According to r²SCAN, CoPd4Pt2Cu (P4/mmm) has a density of 13.69 g/cm³, an energy above competing phases of 9 meV/atom, a cohesive energy of 4.64 eV/atom and a states at Fermi level of 1.00 per eV per atom.
According to an optimally tuned hybrid (PBE-based, with a spin-orbit correction), tetragonal BiOI has a calculated excess of the least direct gap over the band gap, by the optimally tuned hybrid of 0.08 eV.
According to r2SCAN+D4, In4Se3 (P-3m1) has a formation energy of -0.5 eV per atom.
At the r2SCAN+rVV10 level, ordered HgTe0.25S0.75 (Pmn21) shows a density of 7.70 g/cm³, an energy above competing phases of 46 meV/atom and a cohesive energy of 2.01 eV/atom.
According to HSE, Li2Ca3Mg2Al2N6 (P21/c) has a calculated least direct gap of 3.85 eV.
According to GGA-PBEsol, ordered CuSe0.5S0.5 (I-42d) has a density of 5.44 g/cm³, an energy above competing phases of 27 meV/atom and a states at Fermi level of 0.79 per eV per atom.
According to r²SCAN, Ba3TiCo11As36 (P-3) has a density of 7.05 g/cm³, an energy above competing phases of 92 meV/atom, a cohesive energy of 3.61 eV/atom and a states at Fermi level of 0.28 per eV per atom.
According to r²SCAN, Zr3GeC2 (P63/mmc) has a density of 6.64 g/cm³, an energy above competing phases of 0 meV/atom, a cohesive energy of 7.00 eV/atom and a states at Fermi level of 0.26 per eV per atom.
At the r²SCAN level, the (001) surface of ScHfSi (P4/nmm) shows a work function of 3.2 eV.
According to r2SCAN+rVV10, RbIn2Te4 (C2/m) has an elongation of the equilibrium shape of 1.59, a flatness of the equilibrium shape of 1.27, a share of the equilibrium shape on its main form of face of 27 %, a mean surface energy of the equilibrium shape of 0.27 J/m², a formation energy of a 5 nm particle of -0.531 eV per atom and a sphericity of the equilibrium shape of 0.88.
According to r²SCAN, ThPd3 (Pm-3m) has a bulk modulus of 148 GPa.
According to r2SCAN+rVV10, averaged at 300 K, GaAsO4 (P2/c) has a mean hole mass of 8.21 mₑ.
At the r²SCAN level, K4PtO5 (C2) shows a mass that the first step gives off as O2 of 3.7 %.
According to r²SCAN, Na2CeO3 (C2/m) has a formation energy of -2.7 eV per atom.
According to HSE, LiAg5Br6 (P3m1) has a calculated band gap of 2.3 eV.
At the the study of a defect (r2SCAN, against HSE06's band edges) level, a hydrogen interstitial (H_i) in SiBCP (P3m1) shows a defect's formation energy in mid-gap, under the growth that favours it of 2.30 eV.
At the r²SCAN level, the (001) surface of Ba5Sn2O9 (I4/mmm) shows an ionization energy of 3.7 eV.
At the r²SCAN level, Pd2SbAs2P (Pca21) shows a bulk modulus of 106 GPa.
At the r2SCAN+U level, a (001)-oriented ordered W0.5Mo0.5O3 surface (P21/c) shows an ionization energy of 8.1 eV.
According to r²SCAN, LiSiON (Pca21) has a magnetic moment of 0.0 μB per atom.
At the RPBE level, a (001)-oriented Ni3Te surface (I4/mmm) shows an adsorption energy of H by RPBE of 0.01 eV.
At the r²SCAN level, La4IrIn6Ga6 (Im-3m) shows a density of 7.80 g/cm³, an energy above competing phases of 83 meV/atom, a cohesive energy of 3.79 eV/atom and a states at Fermi level of 0.36 per eV per atom.
At the r²SCAN level, LaRhSn (P-62m) shows a magnetic moment of 0.0 μB per atom.
According to r²SCAN, the (100) surface of Sc6Zr2N7 (Fm-3m) has a surface energy of 1.4 J/m².